Compound, System, Method, Remark, Result
monoclinic hafnia, "defect pair of a substitutional fluorine impurity at the oxygen site and an oxygen vacancy, at O sites with 4 Hf neighbors (average 2.20 Å) and 3 Hf neighbors (average 2.08 Å), spin moment 0 μB in the -1 charge state and 1 μB in the -2 charge state", HISS, "a lower electronic state was found; from an extrapolated curve; such barriers missed their lab check, and real ones can be far lower", Marcus barrier for electron capture in charge state -1 0.12 eV
silicon, "chromium substitutional, total magnetic moment 2 μB for q = 0 and 3 μB for q = -1", HISS, "may be a broken-symmetry spin state; other motions may carry the capture; such barriers missed their lab check, and real ones can be far lower", "non-radiative hole-capture barrier by Marcus theory, starting from charge state -1 1.34 eV"